Simulation summary

Q: What does r²SCAN give for La₃CuSnS₇ in P6₃, hexagonal?
A: The quadrupole coupling size (Cu) is 42.1 MHz, the highest NQR line (Cu) is 21.1 MHz, the field gradient Vzz (Sn) is -3.29 ×10²¹ V/m² and the field gradient's asymmetry (Sn) is 0.00.

Task: estimate the r2SCAN+rVV10 result for CaMg₃Bi₃ in R-3, rhombohedral.
Answer: quadrupole coupling size (Mg) 1.47 MHz, highest NQR line (Mg) 0.419 MHz, field gradient Vzz (Bi) 21.5 ×10²¹ V/m², field gradient's asymmetry (Bi) 0.45, quadrupole coupling size (Bi) 219 MHz and highest NQR line (Bi) 35.9 MHz

Task: estimate the r²SCAN result for Li₂BaS₂ in I4/mmm, tetragonal.
Answer: quadrupole coupling size (Ba) 4.45 MHz, highest NQR line (Ba) 2.22 MHz, field gradient Vzz (S) -0.51 ×10²¹ V/m², field gradient's asymmetry (S) 0.00, quadrupole coupling size (S) 0.858 MHz and highest NQR line (S) 0.429 MHz

Task: estimate the r²SCAN result for MgIr₄B₄ in P4₂/n, tetragonal.
Answer: quadrupole coupling size (B) 1.59 MHz and highest NQR line (B) 0.828 MHz

Q: What does r2SCAN+rVV10 give for SrLa2InN in P4/mmm?
A: The quadrupole coupling size (La) is 134 MHz, the highest NQR line (La) is 28.7 MHz, the field gradient Vzz (In) is 2.73 ×10²¹ V/m², the field gradient's asymmetry (In) is 0.00, the quadrupole coupling size (In) is 51.0 MHz and the highest NQR line (In) is 8.51 MHz.

Task: estimate the r²SCAN result for HfMoGa in Imma, orthorhombic.
Answer: quadrupole coupling size (Mo) 1.88 MHz, highest NQR line (Mo) 0.546 MHz, field gradient Vzz (Ga) 10.7 ×10²¹ V/m², field gradient's asymmetry (Ga) 0.72, quadrupole coupling size (Ga) 44.2 MHz and highest NQR line (Ga) 23.9 MHz

Q: What does r²SCAN give for MgCoIn in Pmmm, orthorhombic?
A: The quadrupole coupling size (Co) is 26.4 MHz, the highest NQR line (Co) is 5.29 MHz, the field gradient Vzz (In) is -21.3 ×10²¹ V/m², the field gradient's asymmetry (In) is 0.98, the quadrupole coupling size (In) is 398 MHz and the highest NQR line (In) is 60.9 MHz.

Task: estimate the r2SCAN+rVV10 result for SrZn2Br6 in C2/c.
Answer: quadrupole coupling size (Zn) 5.68 MHz and highest NQR line (Zn) 1.63 MHz

Task: estimate the r²SCAN result for ScPt₂Ga in I4/mmm, tetragonal.
Answer: quadrupole coupling size (Ga) 6.72 MHz and highest NQR line (Ga) 3.36 MHz

Q: What does r²SCAN give for CrTi2S4 in C2/m?
A: The quadrupole coupling size (Ti) is 14.4 MHz and the highest NQR line (Ti) is 3.07 MHz.

Task: estimate the r2SCAN+rVV10 result for SrPdPtBi2 in P21/m.
Answer: quadrupole coupling size (Pd) 15.8 MHz and highest NQR line (Pd) 4.27 MHz

Q: What does r²SCAN give for LaIr₂GeP in P4/nmm, tetragonal?
A: The quadrupole coupling size (Ge) is 32.4 MHz, the highest NQR line (Ge) is 5.39 MHz, the field gradient Vzz (P) is -1.73 ×10²¹ V/m² and the field gradient's asymmetry (P) is 0.00.